Crystal; Symmetry; Case; Method; Result; experimental value
ordered HfSnS3.5Te0.5; Cm, monoclinic; neutral S vacancy (site 3 of 5), 24-atom cell; HSE03; "theoretical widest band gap in the vicinity of the Fermi level 0.798 eV; theoretical ε(lowest unoccupied) − ε(highest occupied) 0.798 eV"; -
Ag2BrCl; P4/mmm; -; GFN1-xTB (tight binding); V/N 23.5 Å³/atom; -
orthorhombic tridymite (SiO2); C2221; (110) surface, 4.4 Å film; DFT (PBE); VBM depth below vacuum 8.09 eV; SiO2 (amorphous): ionisation energy = 9.4 eV
NbWMoSi6; Fmm2; neutral O interstitial, 27-atom cell; DFT (r2SCAN); electronic density of states near the Fermi level (within about 0.4 eV) 0.228 states/eV per atom; -
NaCrSe2 (11-20); R-3m, rhombohedral; 7.3 Å film; HSEsol; magnetic moment per atom 0.75 μB/atom; -
Ag2Se; P212121; Hg substituting for Ag (10-fold site), 1 in 16; DFT (r2SCAN); theoretical ε(lowest unoccupied) − ε(highest occupied) 0.000 eV; -
ordered Al0.5Ga0.5As; P3m1, trigonal; -; DFT (PBE); V/N 23.6 Å³/atom; -
ordered Ge0.25Si0.75; P2/m, monoclinic; -; DFT (PBE); minimum pair distance r_min (H atoms omitted) 2.358 Å; -